Calculated properties

Ba7 F48 Ir8 Mg1 (space group P1, No. 1)
functional: r2SCAN meta-GGA
average volume per atom: 14 Å3/atom

N4 Sc5 (space group R-3m, No. 166)
functional: r2SCAN meta-GGA
E_f: -1.9 eV/atom

(102) La6 Rh5 surface (space group Amm2, No. 38)
functional: r2SCAN meta-GGA
surface formation energy: 0.8 J m⁻²

CdSnSbP (space group Cc), (10-1) surface
functional: r2SCAN+rVV10
surface formation energy: 0.6 J m⁻²

C2 Tl1 Zr4 (space group P63/mmc, No. 194)
functional: r2SCAN meta-GGA
modulus of elasticity in shear: 78 GPa
Young modulus: 194 GPa

Mg8 O32 S7 Te1 (space group Cmm2, No. 35)
functional: r2SCAN0
density: 3.29 g/cm^3
decomposition energy ΔEd (compound minus competing phases): 36 meV/atom

In12 Mg5 P20 Sb4 Si5 Tl2 (space group C2, No. 5)
functional: r2SCAN meta-GGA
density: 4.31 g/cm^3
E_coh: 3.35 eV/atom

Ge1 La1 Sc1 (space group I4/mmm, No. 139), NM calculation
functional: r2SCAN meta-GGA
E_f: -0.8 eV/atom

Ni8Zn3In3Sn10 (space group R3m)
functional: r2SCAN meta-GGA
net magnetic moment μ: 0.0 μB/atom

H1 Nd1 Ru1 Si1 (space group P4/nmm, No. 129)
functional: r2SCAN meta-GGA
average volume per atom: 16 Å3/atom

In2 Mg2 Se5 (space group R3m, No. 160)
functional: HSE06 hybrid DFT
calculated minimum direct energy gap: 1.33 eV

C4 Ta3 V1 (space group Pm-3m, No. 221)
functional: r2SCAN meta-GGA
E_f: -0.6 eV/atom

Ga3 In1 Te4 (space group I422, No. 97)
functional: DFT (PBEsol)
E_f: -0.2 eV/atom

Cd1 In15 O24 (space group P2/c, No. 13)
functional: r2SCAN meta-GGA
average volume per atom: 13 Å3/atom

monoclinic HfMo2O8 (space group C2/c, No. 15)
functional: r2SCAN meta-GGA
bulk elastic modulus: 107 GPa

Fe7Ni8Ge8 (space group F-43m), compare: mixture
functional: DFT-LDA
calculated Eg (LDA): 0.00 eV